Calculated properties

## D022 NbNi3, (001) in-plane biaxial strain of +0.75%
r2SCAN results
out-of-plane strain ε⊥ for the (001) orientation: -0.800 %